r2SCAN ΔSCF on r2SCAN+rVV10 geometries run on clean NiAl(110) slab, surface Ni atom (bonded to 6 Al and 4 Ni, and to C of the adsorbate; level with the adsorbate-free surface's top heavy atom; one of 2 alike) beside intact adsorbed W(CO)6, surface coverage 1.08 nm⁻² (remark: its lab check passed, but had no case like this; at best metastable, as a reacted form is lower) finished: core-level Ni 2p3/2 binding energy (from the Fermi level, calibrated to one measured line) = 853.60 eV, core-level Ni 2p3/2 binding-energy shift (relative to the substrate's own line) = 0.73 eV, initial-state part of the Ni 2p3/2 shift (relative to the substrate's own line) = 0.72 eV, final-state (screening) part of the Ni 2p3/2 shift (relative to the substrate's own line) = 0.01 eV
r2SCAN ΔSCF on r2SCAN+rVV10 geometries run on bare Pnma-NiSi(010) (shortest cell edge along b), surface Ni atom (bonded to H and 4 Si; 0.1 Å above the adsorbate-free surface's top heavy atom; one of 2 alike) beside reacted SiH(NMe2)3 (split into C6H18N3Si (on Si) and H (on Ni)), surface coverage 0.89 nm⁻² (remark: its lab check passed, but had no case like this; the thin slab distorts; the surface is metastable, as it has a lower form; its calibration, in a metal, may not carry over; other products may be lower) finished: core-level Ni 2p3/2 binding energy (from the Fermi level, calibrated to one measured line) = 853.10 eV